First-principles data

Crystal & Symmetry & Theory & Remark & Heat of formation [eV/atom] \\
\hline
Mn4Sb2AsP & P-3m1 & SevenNet-0 (machine-learned potential) & - & -0.16 \\
Fe3As & Pm-3m & r²SCAN & - & -0.06 \\
Au3Ag3La2Sr & P-62m & PET-OMat-S (machine-learned potential) & - & -0.57 \\
Ni4Pt4Mn & I4/mmm & HSE06 & doubtful & -0.37 \\